{"formula": "(11-20) rhombohedral PbSnSSe surface", "sg": "#160", "case": "10.5 Å film", "xc": "MACE-MPA-0 (machine-learned potential)", "remark": "doubtful: the cells may differ in a second way, such as a distortion that only some of them made, so their differences needn't come from the stated change", "surface energy γ [J/m^2]": 0.3}
{"formula": "CaAl2Te4", "sg": "P4/nbm", "case": "(100) surface, 4.0 Å film", "xc": "HSE03", "remark": "doubtful: it includes the strain energy of another functional's geometry", "surface energy γ [J/m^2]": 0.2}
{"formula": "(010) monoclinic InGaPSb surface", "sg": "#8", "case": "6.3 Å film", "xc": "MS-B86bl", "remark": "doubtful: it includes the strain energy of another functional's geometry", "surface energy γ [J/m^2]": 0.4}
{"formula": "(001) orthorhombic NiCuAl surface", "sg": "#63", "case": "7.6 Å film", "xc": "HSE12s", "remark": "doubtful: it includes the strain energy of another functional's geometry", "surface energy γ [J/m^2]": 1.9}
{"formula": "(001) monoclinic TiSiO4 surface", "sg": "#14", "case": "9.5 Å film", "xc": "optPBE-vdW", "remark": "doubtful: it includes the strain energy of another functional's geometry", "surface energy γ [J/m^2]": 1.2}
{"formula": "(101) tetragonal Rb2PdBr4Cl2 surface", "sg": "#139", "case": "5.9 Å film", "xc": "PBEsol", "surface energy γ [J/m^2]": 0.1}
{"formula": "(001) monoclinic Sr2Pd2In3 surface", "sg": "#12", "case": "20.9 Å film", "xc": "rMS-RPBEl", "remark": "doubtful: it includes the strain energy of another functional's geometry", "surface energy γ [J/m^2]": 0.8}
{"formula": "Sc3GaAlN5", "sg": "Imm2", "case": "(010) surface, 8.8 Å film", "xc": "SevenNet-l3i5 (machine-learned potential)", "surface energy γ [J/m^2]": 0.9}
{"formula": "(100) tetragonal Ca3Pd2 surface", "sg": "#127", "case": "15.4 Å film", "xc": "vdW-DF-C09", "remark": "doubtful: it includes the strain energy of another functional's geometry", "surface energy γ [J/m^2]": 1.1}
{"formula": "(11-20) hexagonal Y2Ni2Te surface", "sg": "#187", "case": "4.0 Å film", "xc": "LDA", "remark": "doubtful: it includes the strain energy of another functional's geometry", "surface energy γ [J/m^2]": 1.3}
{"formula": "Ba2Ir3O8", "sg": "C2/m", "case": "(110) surface, 5.6 Å film", "xc": "LDA", "remark": "doubtful: it includes the strain energy of another functional's geometry", "surface energy γ [J/m^2]": 1.0}
{"formula": "(11-20) hexagonal SrCuAs surface", "sg": "#187", "case": "8.3 Å film", "xc": "LDA", "remark": "doubtful: it includes the strain energy of another functional's geometry", "surface energy γ [J/m^2]": 1.0}
{"formula": "(001) tetragonal Zr2O surface", "sg": "#136", "case": "9.8 Å film", "xc": "SevenNet-0 (machine-learned potential)", "surface energy γ [J/m^2]": 1.4}
{"formula": "Ag2Al7", "sg": "P-31m", "case": "(11-20) surface, 5.1 Å film", "xc": "r²SCAN", "surface energy γ [J/m^2]": 0.9}
{"formula": "(010) monoclinic Sc6Se2S3 surface", "sg": "#12", "case": "11.0 Å film", "xc": "PBEsol", "surface energy γ [J/m^2]": 1.1}
{"formula": "Cs2RhF4Cl2", "sg": "I4/mmm", "case": "(100) surface, 10.4 Å film", "xc": "SevenNet-l3i5 (machine-learned potential)", "surface energy γ [J/m^2]": 0.1}
{"formula": "(100) tetragonal LaGa3Al surface", "sg": "#107", "case": "6.7 Å film", "xc": "HSEsol", "remark": "doubtful: it includes the strain energy of another functional's geometry", "surface energy γ [J/m^2]": 0.8}
{"formula": "(010) orthorhombic LiO3 surface", "sg": "#44", "case": "5.0 Å film", "xc": "PET-OMat-S (machine-learned potential)", "surface energy γ [J/m^2]": 0.2}
{"formula": "Ni3Cu2Ga", "sg": "Cmmm", "case": "(100) surface, 5.5 Å film", "xc": "MACE-MPA-0 (machine-learned potential)", "surface energy γ [J/m^2]": 1.7}
{"formula": "(110) monoclinic TaAu5 surface", "sg": "#12", "case": "11.1 Å film", "xc": "r2SCAN+D3(BJ)-ATM", "remark": "doubtful: it includes the strain energy of another functional's geometry", "surface energy γ [J/m^2]": 1.5}
{"formula": "MgHg2SeTe2", "sg": "Cm", "case": "(010) surface, 6.8 Å film", "xc": "r²SCAN", "surface energy γ [J/m^2]": 0.2}
{"formula": "RbLiZnO2", "sg": "C2/m", "case": "(110) surface, 12.7 Å film", "xc": "BEEF-vdW", "remark": "doubtful: it includes the strain energy of another functional's geometry", "surface energy γ [J/m^2]": 0.8}
{"formula": "(100) tetragonal LaPd2GaGe surface", "sg": "#129", "case": "8.6 Å film", "xc": "rev-vdW-DF2", "remark": "doubtful: it includes the strain energy of another functional's geometry", "surface energy γ [J/m^2]": 1.3}
{"formula": "Pb2SeTe", "sg": "I41/amd", "case": "(100) surface, 9.4 Å film", "xc": "PET-MAD-S 1.6 (machine-learned potential)", "surface energy γ [J/m^2]": 0.3}
{"formula": "(11-20) trigonal HfV3In2C2 surface", "sg": "#156", "case": "7.6 Å film", "xc": "HISS", "remark": "doubtful: it includes the strain energy of another functional's geometry", "surface energy γ [J/m^2]": 2.1}
{"formula": "In2AlPAs2", "sg": "I-4m2", "case": "(100) surface, 8.3 Å film", "xc": "r²SCAN", "surface energy γ [J/m^2]": 0.7}
{"formula": "Mg5Pt3", "sg": "I4/mcm", "case": "(101) surface, 11.7 Å film", "xc": "PBEsol", "surface energy γ [J/m^2]": 1.2}
{"formula": "(001) orthorhombic BiAlO3 surface", "sg": "#54", "case": "4.9 Å film", "xc": "SOGGA", "remark": "doubtful: it includes the strain energy of another functional's geometry", "surface energy γ [J/m^2]": 1.0}
{"formula": "(110) orthorhombic Fr2Te3 surface", "sg": "#36", "case": "13.9 Å film", "xc": "HSE12", "remark": "doubtful: it includes the strain energy of another functional's geometry", "surface energy γ [J/m^2]": 0.1}
{"formula": "(010) monoclinic CoRhAs2 surface", "sg": "#11", "case": "3.5 Å film", "xc": "r²SCAN", "surface energy γ [J/m^2]": 0.6}
{"formula": "(010) monoclinic Ga2AlP3 surface", "sg": "#9", "case": "5.8 Å film", "xc": "r²SCAN", "surface energy γ [J/m^2]": 1.1}
{"formula": "(10-10) trigonal MnIr3Al2 surface", "sg": "#164", "case": "7.3 Å film", "xc": "r²SCAN", "remark": "doubtful", "surface energy γ [J/m^2]": 2.7}